Al2GaIn2B3P8 [No. 16] by MGGAC => directional harmonic mean hole mass ⟨1/mh*⟩⁻¹ 0.313 m0
VGeO4 [No. 109] by MGGAC => directional harmonic mean hole mass ⟨1/mh*⟩⁻¹ 4.420 m0, maximum local spin moment 1.038 μ_B, median of the optical transition energies 6.214 eV
BaPbO2 [Pmc21] by MVS => directional harmonic mean hole mass ⟨1/mh*⟩⁻¹ 0.591 m0
Al2In3N2P3 [No. 44] by DFT-r2SCAN (remark: doubtful) => directional harmonic mean hole mass ⟨1/mh*⟩⁻¹ 0.241 m0
Pt4I3Br9 [No. 1] by DFT-PBEsol (remark: doubtful) => directional harmonic mean hole mass ⟨1/mh*⟩⁻¹ 0.870 m0
Al3In2P2As3 [No. 44] by TASK => directional harmonic mean hole mass ⟨1/mh*⟩⁻¹ 0.317 m0
Al3Mn3SiGe2 [No. 42] by DFT-r2SCAN (remark: doubtful) => directional harmonic mean hole mass ⟨1/mh*⟩⁻¹ 1.027 m0
In2Tl3I5 [No. 12] by DFT (LDA) (remark: doubtful) => directional harmonic mean hole mass ⟨1/mh*⟩⁻¹ 0.384 m0
GaS [C2/m] by r²SCAN+D3(BJ) => directional harmonic mean hole mass ⟨1/mh*⟩⁻¹ 0.781 m0
HfSSe [No. 12] by DFT (LDA) => directional harmonic mean hole mass ⟨1/mh*⟩⁻¹ 0.266 m0
TiHf3S4Se4 [No. 6], sheet, 1 ML by DFT (LDA) (remark: doubtful: the gap is so narrow that the bands may be inverted) => directional harmonic mean hole mass ⟨1/mh*⟩⁻¹ 0.163 m0
HgCdLi2Cs2Se4 [No. 21] by HSE12s => directional harmonic mean hole mass ⟨1/mh*⟩⁻¹ 0.543 m0
InKSbH [No. 160] by MS-PBEl (remark: doubtful) => directional harmonic mean hole mass ⟨1/mh*⟩⁻¹ 0.183 m0
Bi2MgBa2 [No. 36] by DFT-PBEsol => directional harmonic mean hole mass ⟨1/mh*⟩⁻¹ 0.188 m0, arithmetic mean of the Voigt and Reuss shear moduli 15.70 GPa, E_VRH 39.83 GPa, VRH Poisson's ratio 0.268, polycrystalline longitudinal elastic wave velocity vl 2.848 km s⁻¹
SnGeBi4Te8 [No. 10], sheet, layer count 2 by r²SCAN+rVV10 => directional harmonic mean hole mass ⟨1/mh*⟩⁻¹ 0.985 m0
V2Zn2MgO8 [No. 12] by DFT-r2SCAN => directional harmonic mean hole mass ⟨1/mh*⟩⁻¹ 1.469 m0, arithmetic mean of the Voigt and Reuss shear moduli 58.27 GPa, E_VRH 152.5 GPa, energy of mixing ΔE_mix (reference states: Mg3V2O8 and Zn3V2O8, both in space group R-3m) -1.605 meV/atom, VRH Poisson's ratio 0.308, polycrystalline longitudinal elastic wave velocity vl 6.862 km s⁻¹
ZnHgMg2Se4 [No. 121] by DFT-r2SCAN => directional harmonic mean hole mass ⟨1/mh*⟩⁻¹ 0.356 m0
CdSiP2 [No. 122] by DFT-PBEsol => directional harmonic mean hole mass ⟨1/mh*⟩⁻¹ 0.262 m0 [lab value: hole mass 0.7 m_e (chalcopyrite)]
Al4GaAs4Sb [No. 119] by SCAN+rVV10 => directional harmonic mean hole mass ⟨1/mh*⟩⁻¹ 0.219 m0
Be2SnSiSb3As [P1] by DFT-HSE06 => directional harmonic mean hole mass ⟨1/mh*⟩⁻¹ 0.170 m0, energy of mixing ΔE_mix (reference states: Be2SnSiAs4 and Be2SnSiSb4, both in space group I-4) 16.96 meV/atom
MgCd2Cl6 [C2/m] by DFT (LDA) => directional harmonic mean hole mass ⟨1/mh*⟩⁻¹ 1.785 m0
SnRb2BrCl5 [No. 107] by DFT-PBEsol (remark: doubtful) => directional harmonic mean hole mass ⟨1/mh*⟩⁻¹ 1.232 m0
AlPSiS [No. 156], sheet, layer count 2 by r²SCAN+D3(BJ)-ATM => directional harmonic mean hole mass ⟨1/mh*⟩⁻¹ 3.473 m0
ThCs2I4Br2 [No. 139] by DFT-r2SCAN (remark: doubtful) => directional harmonic mean hole mass ⟨1/mh*⟩⁻¹ 1.024 m0
VCsCl6 [No. 216] by HISS (remark: doubtful) => directional harmonic mean hole mass ⟨1/mh*⟩⁻¹ 2.925 m0
CaPb2O2Cl2 [C2/m] by DFT-HSE06 (remark: doubtful) => directional harmonic mean hole mass ⟨1/mh*⟩⁻¹ 2.904 m0
Pb4S3Se [No. 59] by DFT-r2SCAN (remark: doubtful) => directional harmonic mean hole mass ⟨1/mh*⟩⁻¹ 0.146 m0
Cs3TlK4S4 [Pm] by DFT-HSE06 (remark: doubtful) => directional harmonic mean hole mass ⟨1/mh*⟩⁻¹ 1.790 m0
Ca2MgSe3 [Immm] by vdW-DF3-opt1 => directional harmonic mean hole mass ⟨1/mh*⟩⁻¹ 0.416 m0
TiLu2MgO6 [No. 148] by r²SCAN+rVV10 => directional harmonic mean hole mass ⟨1/mh*⟩⁻¹ 0.965 m0
In2Te5 [C2/m] by r²SCAN+D3(BJ)-ATM (remark: doubtful) => directional harmonic mean hole mass ⟨1/mh*⟩⁻¹ 0.312 m0
SnZnNa2S4 [No. 121] by DFT-HSE06 => directional harmonic mean hole mass ⟨1/mh*⟩⁻¹ 1.597 m0